DFT results

With r2SCAN+rVV10, we obtain for tetragonal Pb₄GeTe₅ (I4) a closest Ge–Te contact distance of 2.77 Å and a closest Pb–Te contact distance of 3.15 Å.